Computed values

TbBiV2W2O12 [P21] by r²SCAN+U (remark: 4f moments left out) → largest atomic moment 1.48 μB, magnetisation 0.22 T, lead of parallel spins over the best other order 1 meV per magnetic atom
NiTi2O5 [Cmcm] by DFT-r2SCAN → largest atomic moment 1.61 μB, magnetisation 0.00 T, lead of parallel spins over the best other order -4 meV per magnetic atom
VNiAs [No. 62] by DFT-r2SCAN → largest atomic moment 1.80 μB, magnetisation 0.00 T, size of the spin polarisation at Fermi level 0.00 %, lead of parallel spins over the best other order -71 meV per magnetic atom
C15 GdFe2 by DFT-r2SCAN → largest atomic moment 7.62 μB, magnetisation 0.78 T, size of the spin polarisation at Fermi level 60 %, lead of parallel spins over the best other order -206 meV per magnetic atom [experimental value: saturation magnetisation 0.51 T (MgCu2 type, 298 K)]